Relaxed structures from a DFT study of interstitial Be at the threading mixed (a+c) dislocation in AlN (P63mc)

They can include metastable forms and reference structures, such as a clean host or a free molecule. Learned potentials proposed many of the starting structures, and made any amorphous part.

The defect in the dipole's cell (Al336BeN336, charge +2), relaxed in r2SCAN:
673
Lattice="18.421 -18.8895 1.8583 18.7425 18.8895 -2.6399 0 0 9.9566" pbc="T T T"
N 13.515 11.852 -1.654
N 22.902 11.656 -1.546
Al 27.476 7.251 -1.418
N 16.713 11.748 -1.438
N 19.844 11.694 -1.414
Al 25.935 9.864 -1.276
N 21.585 14.374 -1.273
N 15.395 14.505 -1.308
N 18.528 14.408 -1.226
Al 26.064 4.577 -1.053
Al 24.432 7.21 -1.086
Al 13.487 9.958 -1.136
Al 15.108 7.21 -0.992
Al 22.879 9.873 -1.001
Al 24.468 12.527 -1.022
N 20.42 17.1 -0.959
Al 18.261 7.213 -0.881
Al 21.368 7.202 -0.912
Al 16.661 9.916 -0.924
Al 19.795 9.89 -0.884
Al 15.155 12.652 -0.89
N 17.358 17.158 -0.928
Al 27.923 1.998 -0.751
Al 16.831 4.519 -0.799
Al 19.954 4.52 -0.774
Al 23.03 4.524 -0.849
Al 18.326 12.591 -0.771
Al 21.422 12.569 -0.815
Al 24.835 1.864 -0.681
Al 34.497 0.978 -0.618
Al 31.371 1.19 -0.631
Al 18.673 1.823 -0.587
Al 21.758 1.824 -0.613
Al 17.084 15.34 -0.557
Al 20.122 15.286 -0.557
Al 26.59 -0.764 -0.431
N 31.928 4.736 -0.32
Al 18.956 18.018 -0.247
N 30.07 -4.203 -0.066
Al 9.445 0.459 -0.072
Al 33.419 3.695 -0.085
N 7.099 4.422 -0.012
Al 6.561 0.785 0.058
Al 3.507 0.873 0.071
Al 13.174 -3.678 0.223
N 28.945 4.712 0.304
N 8.838 7.113 0.306
Al 5.436 3.543 0.391
N 10.377 4.282 0.481
N 27.42 7.277 0.463
N 10.411 9.944 0.471
Al 30.29 -6.069 0.551
N 8.722 -4.663 0.625
Al 8.625 3.439 0.603
Al 30.556 4.098 0.65
N 25.891 9.893 0.608
Al 11.765 -6.367 0.697
Al 7.195 6.212 0.702
N 11.965 7.131 0.662
N 7.175 -7.272 0.784
N 26.05 4.565 0.829
N 24.411 7.214 0.801
N 13.529 9.944 0.783
Al 28.997 6.464 0.879
N 15.128 7.197 0.921
N 22.851 9.891 0.891
N 24.413 12.568 0.866
Al 10.253 -9.012 0.966
Al 10.274 -3.865 0.988
N 32.757 -1.529 0.973
N 13.678 4.421 0.965
N 23.045 4.509 1.044
Al 10.362 6.129 1.047
N 18.271 7.209 1.023
N 21.366 7.201 0.983
Al 27.463 9.032 1.034
N 16.67 9.922 0.984
N 19.783 9.904 1.015
N 15.177 12.679 1.029
Be 29.808 -3.025 1.137
N 28.046 1.968 1.146
N 16.855 4.499 1.109
N 19.975 4.507 1.127
N 18.302 12.622 1.133
N 21.381 12.6 1.082
Al 8.746 -6.408 1.195
N 5.834 -4.573 1.165
N 29.811 -1.344 1.194
N 24.896 1.835 1.219
Al 11.934 8.973 1.211
N 34.52 1.043 1.287
N 31.371 1.261 1.285
N 12.503 1.619 1.325
N 15.606 1.769 1.308
N 18.702 1.804 1.315
N 21.796 1.804 1.287
Al 25.974 6.357 1.302
N 20.054 15.326 1.342
N 16.991 15.365 1.343
Al 32.65 -3.271 1.358
Al 27.612 3.767 1.371
Al 13.556 6.261 1.425
Al 24.408 8.99 1.368
Al 13.565 11.727 1.403
N 7.803 -1.964 1.496
N 20.513 -0.903 1.516
N 23.593 -0.89 1.491
N 26.668 -0.786 1.467
Al 12.161 3.445 1.54
Al 22.926 6.308 1.541
Al 15.088 9.01 1.479
Al 22.92 11.653 1.544
N 4.743 -1.832 1.609
N 11.321 -1.326 1.626
N 14.349 -0.99 1.626
N 17.431 -0.914 1.557
Al 24.609 3.641 1.636
Al 16.717 6.313 1.602
Al 19.841 6.31 1.635
Al 18.233 9.005 1.594
Al 21.338 8.988 1.557
Al 16.727 11.705 1.628
N 18.888 18.057 1.649
N 22.323 -14.387 1.714
N 19.203 -14.343 1.731
Al 7.394 -3.744 1.725
N 19.224 -3.611 1.737
N 22.307 -3.612 1.709
N 28.348 -3.425 1.71
Al 34.357 -0.763 1.663
Al 15.32 3.586 1.716
Al 21.546 3.613 1.746
Al 19.849 11.68 1.666
N 25.402 -3.583 1.754
Al 31.315 -0.563 1.797
N 9.417 0.491 1.79
Al 18.449 3.615 1.771
N 33.365 3.741 1.785
Al 15.446 14.415 1.818
Al 21.575 14.355 1.815
N 16.149 -14.281 1.89
N 20.926 -11.69 1.869
N 24.076 -11.737 1.929
N 19.422 -8.995 1.947
N 22.54 -9.023 1.924
N 17.834 -6.307 1.946
N 20.925 -6.318 1.858
N 24.045 -6.321 1.891
N 16.164 -3.631 1.85
N 6.569 0.826 1.947
Al 23.378 0.927 1.922
Al 26.514 1.038 1.872
Al 18.515 14.384 1.864
Al 18.852 -17.976 1.962
N 17.83 -11.65 1.966
N 25.685 -9.031 2.05
Al 4.418 -3.64 1.986
Al 14.127 0.838 2.004
N 3.523 0.902 1.969
Al 17.194 0.901 1.982
Al 20.279 0.91 1.962
Al 33.035 1.953 2.044
N 16.341 -8.976 2.117
N 27.192 -6.266 2.076
N 13.148 -3.755 2.089
Al 29.758 1.922 2.089
Al 20.4 17.077 2.122
Al 20.735 -15.295 2.22
N 14.782 -11.591 2.23
N 14.774 -6.339 2.171
Al 19.004 -1.799 2.194
Al 22.082 -1.795 2.162
Al 25.169 -1.746 2.153
Al 28.194 -1.651 2.154
Al 11.177 0.528 2.174
Al 17.341 17.128 2.158
Al 17.667 -15.26 2.303
Al 15.94 -1.821 2.272
Al 9.493 -1.484 2.331
Al 6.36 -1.011 2.281
Al 3.272 -0.919 2.346
N 5.456 3.579 2.298
Al 19.371 -12.582 2.449
Al 22.47 -12.618 2.424
N 13.267 -8.968 2.436
Al 17.725 -4.505 2.438
Al 20.784 -4.508 2.358
Al 23.878 -4.499 2.371
Al 12.899 -1.965 2.387
N 30.397 3.694 2.407
Al 20.973 -9.906 2.503
Al 24.093 -9.935 2.55
Al 19.391 -7.202 2.51
Al 22.486 -7.217 2.477
N 30.454 -6.095 2.507
Al 27.018 -4.429 2.483
N 8.643 3.448 2.495
Al 16.319 -12.537 2.634
Al 17.894 -9.88 2.608
Al 25.618 -7.208 2.582
N 11.713 -6.339 2.576
Al 14.712 -4.548 2.64
N 7.224 6.234 2.611
N 11.731 -11.586 2.659
Al 16.339 -7.198 2.679
Al 8.201 1.602 2.651
Al 5.123 1.749 2.662
Al 2.046 1.807 2.671
Al 27.241 -9.94 2.751
N 10.203 -8.989 2.847
N 10.145 -3.653 2.759
Al 31.977 4.58 2.806
N 28.96 6.361 2.759
Al 14.844 -9.839 2.867
Al 28.791 -7.103 2.871
N 27.425 8.984 2.916
Al 13.323 -12.428 3.027
Al 13.294 -7.2 2.998
N 10.419 6.136 2.969
N 8.689 -6.356 3.074
Al 11.703 -4.548 3.092
N 32.356 -3.42 3.144
Al 7.104 4.381 3.05
N 11.976 8.973 3.129
N 27.542 3.66 3.249
N 25.934 6.307 3.189
Al 11.789 -9.834 3.253
N 13.584 6.252 3.336
N 24.375 8.966 3.256
N 13.558 11.792 3.32
Al 10.263 -7.238 3.441
Al 30.878 -4.513 3.38
N 12.142 3.458 3.432
N 22.893 6.28 3.435
Al 8.806 7.091 3.365
N 15.099 9.024 3.39
N 22.901 11.657 3.433
N 24.56 3.591 3.527
Al 29.074 4.645 3.459
N 16.712 6.305 3.508
N 19.819 6.295 3.535
N 18.227 9.012 3.497
N 21.319 8.982 3.452
Al 10.375 9.908 3.529
N 16.724 11.74 3.534
N 7.289 -3.657 3.591
N 34.273 -0.757 3.551
N 15.299 3.568 3.623
N 21.506 3.581 3.644
Al 10.418 4.301 3.564
Al 27.479 7.247 3.564
N 19.843 11.697 3.564
Al 8.842 -4.618 3.744
N 31.305 -0.574 3.664
N 18.418 3.591 3.675
Al 11.947 7.127 3.723
Al 25.936 9.863 3.703
N 21.576 14.377 3.708
N 15.364 14.489 3.699
N 23.331 0.882 3.823
N 26.445 0.952 3.771
N 29.575 1.328 3.833
N 18.5 14.418 3.763
N 18.866 -17.944 3.864
Al 7.221 -7.247 3.884
N 4.34 -3.592 3.877
N 14.101 0.804 3.899
N 17.16 0.867 3.882
N 20.239 0.875 3.863
N 33.021 2.021 3.932
Al 26.069 4.579 3.93
Al 24.434 7.21 3.893
Al 13.505 9.927 3.862
N 28.26 -1.712 4.044
N 11.157 0.558 4.048
Al 13.655 4.456 4.027
Al 15.114 7.2 3.99
Al 22.88 9.874 3.978
Al 24.468 12.527 3.957
N 20.408 17.101 4.022
N 20.746 -15.267 4.122
N 18.968 -1.835 4.092
N 22.055 -1.83 4.062
N 25.156 -1.795 4.053
Al 32.701 -1.617 4.072
Al 23.035 4.521 4.13
Al 18.264 7.211 4.099
Al 21.369 7.201 4.067
Al 16.668 9.91 4.058
Al 19.796 9.892 4.095
Al 15.169 12.632 4.106
N 17.329 17.153 4.054
N 17.661 -15.227 4.198
N 15.9 -1.862 4.167
N 9.435 -1.377 4.233
N 6.296 -0.955 4.183
N 3.206 -0.871 4.245
Al 27.893 2.014 4.229
Al 16.834 4.516 4.18
Al 19.957 4.518 4.205
Al 18.324 12.594 4.211
Al 21.421 12.57 4.165
N 19.363 -12.564 4.345
N 22.48 -12.593 4.326
Al 5.848 -4.593 4.265
N 17.685 -4.537 4.331
N 20.767 -4.532 4.257
N 23.897 -4.522 4.275
N 12.879 -2.022 4.265
Al 24.843 1.851 4.294
N 20.967 -9.898 4.402
N 19.367 -7.214 4.406
N 22.484 -7.222 4.381
N 27.12 -4.445 4.417
Al 29.58 -0.522 4.444
Al 34.517 0.992 4.372
Al 31.444 1.186 4.385
Al 12.504 1.682 4.396
Al 15.588 1.796 4.383
Al 18.676 1.821 4.391
Al 21.763 1.82 4.364
Al 17.012 15.335 4.436
Al 20.104 15.288 4.424
N 16.284 -12.53 4.522
N 17.866 -9.881 4.5
N 24.107 -9.925 4.456
N 25.645 -7.21 4.492
N 14.65 -4.589 4.524
N 8.149 1.667 4.542
Al 17.393 -17.03 4.593
N 16.291 -7.222 4.568
Al 7.75 -2.038 4.596
Al 17.414 -0.892 4.635
Al 20.49 -0.888 4.593
Al 23.569 -0.876 4.571
Al 26.64 -0.805 4.556
N 1.994 1.847 4.569
N 5.078 1.796 4.56
N 27.275 -9.944 4.667
Al 4.716 -1.862 4.689
Al 11.294 -1.206 4.723
Al 14.336 -0.949 4.703
N 31.836 4.636 4.663
Al 18.935 18.015 4.732
Al 19.245 -14.37 4.814
Al 22.347 -14.414 4.788
N 14.79 -9.875 4.754
N 28.849 -7.123 4.786
Al 19.213 -3.596 4.816
Al 22.298 -3.598 4.782
Al 25.422 -3.56 4.816
N 13.235 -12.534 4.906
Al 20.94 -11.7 4.947
N 13.234 -7.238 4.881
Al 20.915 -6.307 4.936
Al 16.164 -3.606 4.936
Al 9.446 0.459 4.906
Al 33.403 3.687 4.902
Al 16.201 -14.325 4.979
Al 24.07 -11.749 4.998
Al 19.429 -8.994 5.029
Al 22.532 -9.02 4.998
Al 17.837 -6.297 5.03
Al 24.028 -6.31 4.966
N 11.617 -4.632 4.959
Al 6.563 0.786 5.036
N 7.098 4.421 4.965
Al 17.86 -11.665 5.052
N 11.739 -9.881 5.135
Al 25.662 -9.033 5.117
Al 27.175 -6.267 5.13
N 30.47 -4.302 5.123
Al 28.646 -3.491 5.075
Al 3.51 0.874 5.05
Al 16.362 -8.982 5.209
Al 13.175 -3.679 5.202
Al 14.817 -11.639 5.335
N 10.204 -7.279 5.319
Al 14.794 -6.32 5.266
N 28.978 4.634 5.317
N 8.835 7.108 5.283
Al 5.435 3.543 5.37
N 27.434 7.251 5.44
N 10.402 9.927 5.447
Al 13.308 -8.981 5.532
N 10.378 4.281 5.459
Al 30.361 -6.19 5.622
N 8.721 -4.663 5.604
Al 8.625 3.438 5.582
N 11.966 7.131 5.642
N 25.896 9.884 5.586
Al 11.765 -6.368 5.676
Al 30.535 3.869 5.749
Al 7.193 6.21 5.68
Al 11.786 -11.617 5.76
N 7.175 -7.273 5.764
N 26.059 4.551 5.812
N 24.416 7.209 5.78
N 13.521 9.96 5.776
N 24.414 12.565 5.844
Al 10.255 -9.014 5.947
N 32.671 -1.603 5.949
N 13.678 4.421 5.944
Al 29.009 6.412 5.859
N 15.127 7.202 5.902
N 22.853 9.889 5.869
Al 10.274 -3.866 5.967
N 23.045 4.508 6.022
Al 10.362 6.129 6.025
N 18.271 7.21 6.002
N 21.367 7.201 5.962
Al 27.469 9.014 6.01
N 16.67 9.926 5.963
N 19.784 9.905 5.994
N 15.166 12.664 6.008
N 5.83 -4.573 6.144
N 27.951 1.934 6.103
N 16.854 4.501 6.088
N 19.975 4.507 6.105
N 18.296 12.619 6.112
N 21.38 12.599 6.061
Al 8.747 -6.409 6.174
Al 32.305 -3.423 6.172
N 24.871 1.825 6.193
Al 11.932 8.977 6.192
N 29.561 -0.582 6.314
N 34.498 1.035 6.275
N 31.43 1.338 6.26
N 12.502 1.619 6.304
N 15.605 1.769 6.287
N 18.699 1.804 6.293
N 21.788 1.804 6.265
Al 25.98 6.345 6.282
Al 24.411 8.986 6.346
N 20.037 15.324 6.321
N 16.936 15.355 6.331
N 26.632 -0.828 6.439
Al 27.611 3.727 6.377
Al 13.556 6.263 6.404
Al 13.519 11.786 6.389
N 17.338 -16.996 6.491
N 7.801 -1.964 6.474
N 17.43 -0.915 6.535
N 20.509 -0.904 6.493
N 23.585 -0.897 6.47
Al 12.161 3.445 6.518
Al 22.927 6.306 6.519
Al 15.081 9.024 6.458
Al 21.338 8.988 6.535
Al 22.92 11.652 6.522
N 4.739 -1.832 6.588
N 11.32 -1.327 6.605
N 14.349 -0.99 6.604
Al 34.299 -0.796 6.634
Al 24.606 3.634 6.612
Al 16.716 6.316 6.581
Al 19.841 6.311 6.613
Al 18.23 9.008 6.572
Al 16.713 11.715 6.608
Al 19.845 11.681 6.644
N 18.878 18.053 6.626
N 22.321 -14.387 6.692
N 19.199 -14.342 6.71
Al 7.392 -3.744 6.704
N 19.225 -3.612 6.714
N 22.311 -3.615 6.683
N 25.419 -3.589 6.713
Al 15.32 3.586 6.694
Al 18.448 3.615 6.749
Al 21.545 3.612 6.723
Al 15.299 14.442 6.719
N 20.923 -11.69 6.847
N 20.924 -6.319 6.836
N 16.164 -3.632 6.828
Al 31.325 -0.552 6.761
N 9.417 0.491 6.768
N 33.374 3.769 6.771
Al 18.481 14.385 6.828
Al 21.565 14.355 6.791
Al 18.86 -17.973 6.945
N 16.13 -14.287 6.866
N 17.821 -11.654 6.944
N 24.074 -11.739 6.906
N 19.418 -8.998 6.925
N 22.538 -9.025 6.901
N 17.831 -6.311 6.924
N 24.047 -6.325 6.871
N 6.568 0.825 6.925
N 3.521 0.901 6.948
Al 20.273 0.909 6.94
Al 23.362 0.921 6.901
Al 26.459 1.002 6.851
Al 29.569 1.319 6.907
N 25.682 -9.037 7.025
N 27.194 -6.294 7.031
Al 4.412 -3.64 6.966
N 28.591 -3.494 6.981
Al 14.126 0.838 6.982
Al 17.192 0.901 6.96
N 16.332 -8.987 7.096
N 14.771 -6.343 7.149
N 13.148 -3.757 7.068
Al 22.074 -1.798 7.137
Al 25.154 -1.762 7.135
Al 28.223 -1.624 7.103
Al 33.033 1.989 7.057
Al 17.322 17.122 7.121
Al 20.392 17.075 7.096
Al 20.734 -15.293 7.198
N 14.753 -11.624 7.215
Al 15.939 -1.822 7.25
Al 19.001 -1.801 7.171
Al 11.176 0.528 7.152
Al 17.662 -15.256 7.283
Al 20.784 -4.509 7.334
Al 23.877 -4.503 7.339
Al 9.492 -1.482 7.309
Al 6.357 -1.011 7.26
Al 3.265 -0.919 7.325
N 5.456 3.578 7.277
Al 19.367 -12.582 7.427
Al 22.468 -12.618 7.402
N 13.261 -8.977 7.414
Al 17.724 -4.507 7.416
Al 26.992 -4.46 7.41
Al 12.898 -1.966 7.365
Al 20.971 -9.907 7.481
Al 24.09 -9.938 7.527
Al 19.39 -7.204 7.488
Al 22.484 -7.219 7.456
N 30.393 -6.137 7.517
N 8.642 3.447 7.473
N 30.419 3.71 7.523
Al 16.31 -12.543 7.615
N 11.719 -11.605 7.635
Al 17.89 -9.883 7.587
Al 25.615 -7.215 7.558
N 11.713 -6.342 7.554
Al 14.711 -4.551 7.619
Al 8.201 1.601 7.63
Al 5.122 1.749 7.64
Al 2.041 1.805 7.649
N 7.223 6.232 7.589
Al 27.235 -9.948 7.73
Al 16.335 -7.205 7.657
N 10.145 -3.656 7.739
N 28.952 6.376 7.734
Al 14.832 -9.858 7.845
N 10.204 -8.997 7.826
Al 31.971 4.626 7.784
Al 28.766 -7.128 7.86
N 10.418 6.137 7.948
N 27.422 8.987 7.893
Al 13.284 -12.494 8.002
Al 13.292 -7.207 7.976
Al 30.381 -4.283 8.04
N 32.175 -3.471 8.038
Al 7.103 4.38 8.029
N 8.689 -6.359 8.052
Al 11.703 -4.551 8.07
N 11.965 8.983 8.108
Al 11.786 -9.852 8.234
N 27.53 3.647 8.244
N 25.933 6.307 8.168
N 24.375 8.966 8.234
N 13.581 6.257 8.314
Al 8.804 7.091 8.344
Al 10.263 -7.244 8.419
N 12.141 3.459 8.41
Al 29.061 4.643 8.399
N 22.89 6.282 8.413
N 15.087 9.041 8.367
N 21.318 8.982 8.431
N 34.251 -0.776 8.518
N 24.55 3.596 8.503
Al 10.418 4.302 8.543
N 16.708 6.31 8.486
N 19.816 6.297 8.513
N 18.223 9.015 8.475
Al 10.364 9.918 8.51
N 7.288 -3.659 8.569
N 31.327 -0.591 8.617
N 15.298 3.57 8.6
N 21.502 3.583 8.622
Al 8.841 -4.621 8.722
N 18.415 3.593 8.653
Al 11.944 7.133 8.7
N 18.86 -17.946 8.844
N 20.234 0.877 8.841
N 23.323 0.888 8.804
N 26.424 0.973 8.756
N 29.526 1.205 8.797
Al 7.223 -7.254 8.861
N 4.336 -3.594 8.856
N 14.1 0.805 8.877
N 17.158 0.869 8.86
N 32.996 2.024 8.944
N 22.035 -1.83 9.039
N 25.117 -1.795 9.042
N 28.135 -1.656 8.968
Al 32.676 -1.683 9.004
N 11.156 0.559 9.027
Al 13.653 4.459 9.004
N 20.745 -15.269 9.1
N 15.898 -1.861 9.145
N 18.96 -1.834 9.07
N 17.66 -15.229 9.176
Al 5.846 -4.594 9.242
N 20.744 -4.534 9.233
N 23.826 -4.531 9.244
N 12.878 -2.021 9.243
N 9.434 -1.377 9.21
N 6.295 -0.956 9.161
N 3.202 -0.873 9.223
N 19.363 -12.565 9.323
N 22.479 -12.596 9.304
N 17.678 -4.537 9.309
N 26.865 -4.525 9.299
N 20.964 -9.901 9.38
N 24.101 -9.933 9.434
N 19.362 -7.215 9.384
N 22.47 -7.23 9.358
Al 29.609 -0.658 9.396
Al 12.503 1.683 9.374
Al 15.587 1.798 9.361
N 16.292 -12.521 9.501
N 17.868 -9.878 9.478
N 16.292 -7.218 9.545
N 25.616 -7.232 9.471
N 14.648 -4.588 9.502
Al 23.544 -0.87 9.55
N 8.147 1.667 9.52
N 1.989 1.845 9.548
N 5.076 1.796 9.538
Al 17.381 -17.036 9.572
N 27.268 -9.948 9.647
Al 7.75 -2.039 9.574
Al 17.409 -0.89 9.613
Al 20.479 -0.885 9.572
N 14.795 -9.861 9.729
Al 28.233 -3.431 9.721
Al 4.713 -1.863 9.666
Al 11.293 -1.205 9.7
Al 14.334 -0.948 9.681
Al 19.245 -14.372 9.792
Al 22.346 -14.416 9.767
N 28.794 -7.118 9.777
Al 19.201 -3.594 9.795
Al 22.261 -3.598 9.763
Al 25.31 -3.568 9.804
N 13.246 -12.498 9.876
Al 20.94 -11.702 9.925
N 13.234 -7.235 9.86
Al 20.908 -6.308 9.914
Al 24.007 -6.316 9.941
N 11.617 -4.631 9.938
Al 16.16 -3.605 9.914
Al 16.21 -14.313 9.961
Al 24.068 -11.753 9.976
Al 17.865 -11.661 10.031
Al 19.43 -8.993 10.007
Al 22.528 -9.025 9.977
Al 17.835 -6.295 10.008
N 11.738 -9.875 10.114
Al 25.653 -9.042 10.096
Al 27.119 -6.271 10.12
Al 16.365 -8.976 10.184
Al 14.794 -6.318 10.243
Al 14.823 -11.622 10.302
N 10.204 -7.277 10.298
Al 13.309 -8.978 10.508
Al 11.784 -11.614 10.732
N 17.326 -17.001 11.467
